## C2H4 on amorphous SiO2 with 4.1 Si-CH3 groups/nm², coverage 0.69 per nm², reacted: C3H7 (with CH3 from the surface, on Si)
RPBE-D3//r2SCAN+rVV10 results
remark: not checked against measurements; one small patch, and a learned potential made the glass; other products may be lower
energy change on reactive adsorption of the gas-phase molecule (negative if exothermic): -1.09 eV